{"formula": "alpha-Al2O3", "case": "Cl_{O}-H_{i} associate, charge +1, spin 1/2, about C1 symmetry, nucleus: Cl with 4 Al at 2.14 to 2.26 Å, part of the defect, 3.64 Å from the atom with the most spin", "xc": "DD-PBE0 on HSE06 geometries", "remark": "this charge is never the stable one", "quadrupole coupling eQVzz/h of ³⁵Cl [MHz]": 13.6, "net spin on the atom (in its Voronoi cell) [electrons]": 0.000}
{"formula": "C", "sg": "Fd-3m", "case": "Cl on C's site, charge -2, spin 1/2, about Cs symmetry, nucleus: Cl with 3 C at 1.73 to 2.06 Å, part of the defect, 2.06 Å from the atom with the most spin", "xc": "HSE06 hybrid DFT", "quadrupole coupling eQVzz/h of ³⁵Cl [MHz]": -67.6, "field-gradient asymmetry η": 0.52, "net spin on the atom (in its Voronoi cell) [electrons]": 0.197, "net s spin on the atom (in its PAW sphere) [electrons]": 0.031, "net p spin on the atom (in its PAW sphere) [electrons]": 0.143, "net d spin on the atom (in its PAW sphere) [electrons]": 0.019}
{"formula": "4H-SiC", "sg": "P6_3mc, no. 186", "case": "Cl_{C}-V_{Si} associate, 4H polytype, charge 0, spin 1/2, on the hexagonal site of C and the quasi-cubic site of Si, about C1 symmetry, nucleus: Cl with 3 Si at 2.26 to 2.28 Å, part of the defect, 3.02 Å from the atom with the most spin", "xc": "HSE06 hybrid DFT", "quadrupole coupling eQVzz/h of ³⁵Cl [MHz]": 16.6, "field-gradient asymmetry η": 0.18, "net spin on the atom (in its Voronoi cell) [electrons]": 0.011, "net p spin on the atom (in its PAW sphere) [electrons]": 0.001, "net d spin on the atom (in its PAW sphere) [electrons]": 0.003}